Calculated properties

According to r2SCAN+rVV10, K5AuO2Te (space group P4/mmm) (temp. 300 K) has a median MFP of heat-carrying phonons of 14 nm, a median heat-carrier speed of 1.6 km/s and a median τ of heat-carrying phonons of 8.3 ps.
According to r2SCAN and r2SCAN+rVV10, silver vanadium selenide (Ag3VSe4) (space group P-43m) has a largest electro-optic tensor element rij of 0.54 pm/V, a largest product of the cubed refractive index and the Pockels coefficient of 8.46 pm/V, a maximum electro-optic figure of merit n³r/ε (ε along the field) of 1.24 pm/V and an optical index n of 2.497.